Simulation summary

Calculations on neutral Si_i in TiSi3O8 [P3] (vs. pure elements, 36 atoms/cell) with r2SCAN+D3(BJ) yield a formation energy of 3.14 eV.
With DFT-PBEsol, we obtain for neutral V_Ni (site 1 of 2) in nickel [R-3m] (vs. pure elements, 27 atoms/cell) (remark: doubtful: it relaxed to a cell whose proportions differ from the given one's by over 8%) a formation energy of 1.66 eV.
With hybrid DFT (HSE06), we obtain for a neutral C vacancy (next to 3 Nb and 3 V) in Nb4VC2N3 [P3m1] (40-atom cell, from the pure elements) (remark: doubtful: it includes the strain energy of another functional's geometry) a formation energy of 1.43 eV.
With DFT (r2SCAN), we obtain for a neutral In vacancy (site 3 of 4) in In2GaAlSb4 [Pm] (32-atom cell, from the pure elements) a formation energy of 2.66 eV.
Calculations on a neutral Ge vacancy in HfGe2SiO8 [C2/m] (24-atom cell, from the pure elements) with hybrid DFT (HSE06) yield a formation energy of 11.36 eV.
Calculations on neutral V_Mg in MgYSn2 [I-42m] (vs. pure elements, 32 atoms/cell) with DFT (r2SCAN) yield a formation energy of 1.32 eV.
With r2SCAN+D3(BJ), we obtain for a neutral Ge vacancy in SnGe2N4 [Fd-3m] (28-atom cell, from the pure elements) a formation energy of 8.07 eV.
With DFT (r2SCAN), we obtain for neutral V_Co in Co3Ni [P6_3/mmc] (cobalt-rich, 24 atoms/cell) a formation energy of 2.10 eV.
With DFT (LDA), we obtain for neutral v_Te in V3Te2 [I4/mmm] (tellurium-rich, 25 atoms/cell) (remark: doubtful: it includes the strain energy of another functional's geometry) a formation energy of 1.57 eV.
Calculations on neutral Sc_i in ScHf3Te8 [C2/m] (vs. pure elements, 24 atoms/cell) with PET-OMat-S (machine-learned potential) (remark: doubtful: it includes the strain energy of another functional's geometry) yield a formation energy of -2.23 eV.
With DFT-PBEsol, we obtain for neutral V_As (next to 3 Ga and 1 In) in In6GaAs2Sb5 [Cm] (vs. pure elements, 42 atoms/cell) a formation energy of 1.74 eV.
With SevenNet-0 (machine-learned potential), we obtain for neutral Sc_Ga (site 2 of 2) in Sc3Ga3Al2N8 [P-4] (vs. pure elements, 32 atoms/cell) a formation energy of -2.10 eV.